Simulation summary

fcc scandium(II) hydride, non-spin-polarized | r²SCAN | density 2.89 g/cm³ | cohesive energy 3.65 eV/atom | states at Fermi level 0.224 per eV per atom [measured: ScH2 (Fm-3m): density 2.851 g/cm³ (X-ray)]
orthorhombic Cd3Te2S (space group Fdd2) | r2SCAN+rVV10 | density 5.57 g/cm³ | energy above competing phases 19 meV/atom | cohesive energy 2.60 eV/atom
monoclinic Ti5Nb (space group Cm) | r²SCAN | density 5.27 g/cm³ | energy above competing phases 50 meV/atom | cohesive energy 4.93 eV/atom | states at Fermi level 1.00 per eV per atom
monoclinic InSbS (space group C2/m) | rev-vdW-DF2 | density 5.05 g/cm³ | energy above competing phases 54 meV/atom
tetragonal Ti4MnBi2 (space group I4/mcm), non-spin-polarized | r²SCAN | density 8.03 g/cm³ | cohesive energy 4.04 eV/atom | states at Fermi level 1.241 per eV per atom
half-Heusler ZrIrAs | r²SCAN | density 10.37 g/cm³ | energy above competing phases -44 meV/atom | cohesive energy 6.29 eV/atom
rhombohedral ordered Hf0.5Zr0.5N (space group R-3m) | GGA-PBEsol | density 10.65 g/cm³ | energy above competing phases 28 meV/atom | states at Fermi level 0.31 per eV per atom
cubic AcS (space group Fm-3m) | r²SCAN | density 7.59 g/cm³ | cohesive energy 5.54 eV/atom | states at Fermi level 0.535 per eV per atom
KCu3Sb2 (space group C2/m) | r²SCAN | density 5.99 g/cm³ | energy above competing phases 45 meV/atom | cohesive energy 3.09 eV/atom | states at Fermi level 0.34 per eV per atom
Sr16RuSi7O32 (space group P1) | r2SCAN0 | density 4.70 g/cm³
huntite-type terbium gallium borate | r²SCAN | density 5.22 g/cm³ | energy above competing phases 7 meV/atom
tetragonal Cu3GeSe4 (space group I-42m) | r2SCAN+rVV10 | density 5.79 g/cm³ | energy above competing phases -14 meV/atom | cohesive energy 3.71 eV/atom | states at Fermi level 0.50 per eV per atom
rhombohedral Sc2BiTe (space group R-3m) | r2SCAN+rVV10 | density 6.81 g/cm³ | energy above competing phases 41 meV/atom | cohesive energy 4.46 eV/atom | states at Fermi level 0.54 per eV per atom
monoclinic Ba3ScSb3 (space group P2_1/c) | r2SCAN+rVV10 | density 4.80 g/cm³ | energy above competing phases -16 meV/atom | cohesive energy 4.02 eV/atom
high-pressure orthorhombic iron tetraphosphide | r2SCAN+rVV10 | density 4.27 g/cm³ | energy above competing phases 23 meV/atom | cohesive energy 4.18 eV/atom [measured: density 4.22 g/cm³ (orthorhombic high-pressure (p), 298 K, X-ray density)]
Ag8In7TcTe8Se8 (space group C2) | r2SCAN+rVV10 | density 5.93 g/cm³ | energy above competing phases 86 meV/atom | cohesive energy 3.20 eV/atom
rhombohedral Ba24Sr7MgO32 (space group R3m) | r2SCAN0 | density 5.73 g/cm³ | energy above competing phases 58 meV/atom
Ca2Au15Sn2 (space group R-3m) | r²SCAN | density 14.14 g/cm³ | energy above competing phases 35 meV/atom | cohesive energy 3.54 eV/atom | states at Fermi level 0.33 per eV per atom
rhombohedral NiVF6 (space group R-3) | r2SCAN+rVV10 | density 4.10 g/cm³ | energy above competing phases -24 meV/atom | cohesive energy 4.71 eV/atom
LiLa(CO3)2 (space group C2/c) | r2SCAN+rVV10 | density 3.95 g/cm³ | energy above competing phases -37 meV/atom | cohesive energy 6.22 eV/atom
monoclinic GaZr7Mo8O32 (space group C2) | HSE | density 6.65 g/cm³
6H-perovskite Ba3SmIr2O9 | r²SCAN | density 8.09 g/cm³ | energy above competing phases -3 meV/atom | states at Fermi level 0.29 per eV per atom
Li2LaCu9 (space group R-3m) | r²SCAN | density 6.93 g/cm³ | energy above competing phases 19 meV/atom | cohesive energy 3.60 eV/atom | states at Fermi level 0.40 per eV per atom
monoclinic BiScSe3 (space group P2_1/m) | r2SCAN+rVV10 | density 5.95 g/cm³ | energy above competing phases 35 meV/atom | cohesive energy 4.15 eV/atom
tetragonal MnNi4 (space group I4/m) | r²SCAN | density 8.66 g/cm³ | energy above competing phases 54 meV/atom | cohesive energy 4.48 eV/atom | states at Fermi level 0.73 per eV per atom
M'-LuTaO4 (space group P2/c) | r2SCAN+U | density 9.77 g/cm³ | energy above competing phases -64 meV/atom [measured: LuTaO4 (phase not stated): density 9.75 g/cm³]
SrCdSbH (space group P3m1) | r2SCAN+rVV10 | density 5.68 g/cm³ | energy above competing phases -9 meV/atom | cohesive energy 2.77 eV/atom
Sr2Ir2O7 (space group Fd-3m) | r²SCAN | density 7.86 g/cm³ | energy above competing phases 71 meV/atom | cohesive energy 5.11 eV/atom | states at Fermi level 0.56 per eV per atom
tetragonal Mn6AgGeN2 (space group P4/mmm) | r²SCAN | density 6.89 g/cm³ | energy above competing phases 7 meV/atom | cohesive energy 3.92 eV/atom | states at Fermi level 0.43 per eV per atom
triclinic Bi8CuSi7O28 (space group P1) | r2SCANh | density 6.63 g/cm³ | energy above competing phases 96 meV/atom
Ca2ScNbO6 (space group P21/c) | r²SCAN | density 4.28 g/cm³ | energy above competing phases -25 meV/atom | cohesive energy 6.59 eV/atom
orthorhombic ZrNbSi (space group Pnma) | r²SCAN | density 6.50 g/cm³ | energy above competing phases -51 meV/atom | cohesive energy 6.41 eV/atom | states at Fermi level 0.56 per eV per atom